Simulation summary

| crystal | symmetry | system | functional | remark | result |
|---|---|---|---|---|---|
| zinc-blende phase of Al$_{0.75}$Sc$_{0.25}$N in which beryllium substitution for 6.25% of the cations is compensated by vacancies on 2.08% of the nitrogen sublattice | - | stress-free, one quasi-random Al33Sc12Be3N47 cell | r²SCAN | the same calculation in HSE06 missed its lab check | calculated E$_g$ (counting any defect levels) 1.74 eV |
| cubic W | Im-3m | interstitial N (N$_{i}$) diffusion, under 1 bar each of NH3 and H2, as if the solution stayed dilute and no compound formed | r²SCAN+rVV10 + harmonic transition-state theory on rescaled r²SCAN geometries and vibrations | the same calculation in r2SCAN missed its lab check on diffusivities | log10 permeability in atoms/(m·s) at 100 °C -16.1; log10 permeability in atoms/(m·s) at 400 °C 1.7; log10 permeability in atoms/(m·s) at 800 °C 10.1 |
| reaction RuF5* + Al* → RuF4* + AlF* on the Ru(0001) surface | - | - | optB88-vdW//rev-vdW-DF2 | this method puts whole depositions too far uphill | reaction energy at infinite separation of the adsorbed species -2.08 eV |
| the Σ9 (771)/(-5-57)[1-10] asymmetric tilt grain boundary in fcc Au | - | - | r²SCAN + Landauer transport | this method missed its lab check; a lower structure may exist; may depend on the cell's size | areal resistance 0.344 fΩ m²; mean electron reflectivity seen from the (771) grain 25.3 %; mean electron reflectivity seen from the (-5-57) grain 20.9 %; Landauer conductance per unit area 0.6728 ×10¹⁵ S/m² |
| a-In–Ga–Zn–O with cation ratio In:Ga:Zn = 3:1:2 | - | Ga atom (bonded to 4 O; 3.71 Å from the defect) at an O vacancy holding one H (charge +1; as H on metal; the missing O was bonded to 3 In; nearest metals In at 2.0 Å, In at 2.3 Å, In at 2.5 Å, Zn at 3.6 Å and In at 3.7 Å) | r²SCAN | such values missed their lab check; a learned potential made the glass | C_Q (e²qQ/h) of ⁷¹Ga 11.5 MHz; electric-field-gradient (EFG) asymmetry η 0.48 |
| gas-phase dissociative ionization e⁻ + ZnH(NMe2) → ZnH⁺ + NMe2 + 2 e⁻ | - | - | ωB97M-V//ωB97X-D3(BJ) | not checked against measurements | thermochemical reaction threshold ΔE(0 K) 10.77 eV |
| nitrogen substituting for oxygen in amorphous indium gallium zinc oxide (In:Ga:Zn = 5:1:6) | - | at an O site originally bonded to Ga at 1.82 Å, In at 2.15 Å, In at 2.16 Å | HSE06 (relaxed in HSE06) | a learned potential made the glass; not checked against measurements, and a related check on crystals missed; the RPA puts such levels lower in energy; one site in one model; may include the glass's own relaxation | transition level (+/-) below E$_c$ 0.18 eV |
| dissociation of adsorbed Al(Me-amd)I2 into adsorbed AlI$_2$ and adsorbed Me-amd on the Al/Co-terminated (110) surface of CoAl | - | Me-amd: N,N'-dimethylacetamidinate | harmonic transition-state theory on optB88-vdW//rev-vdW-DF2 | the same calculation in rev-vdW-DF2 missed its lab check on barriers; a bond is so stretched that an adsorbate may be little more than its pieces; close to its periodic image, so may depend on the cell's size; only an estimate, as no saddle converged; further bonds break past the saddle | log10 of the reverse rate constant in s⁻¹ at 300 °C, per site at unit coverages -5.1 |